First-principles data

Compound; Symmetry; Case; Functional; Result
KSrBr3; R-3; neutral Sr vacancy, 30-atom cell, from the pure elements; PET-OMat-S (machine-learned potential); formation enthalpy 7.26 eV
CsNaPH; P3m1; (11-20) surface, 15.2 Å film; MACE-MPA-0 (machine-learned potential); surface energy σ 0.29 J m⁻²
YZn6Ga2; P4/mmm; neutral Y vacancy, 36-atom cell, from the pure elements; PET-OMAD-S (machine-learned potential); formation enthalpy 3.14 eV
ordered Sc0.375In0.375Ga0.25N; Pm; Al dopant on an In site (site 3 of 3), 1 in 6; DFT-r2SCAN; substitution energy E_sub -2.81 eV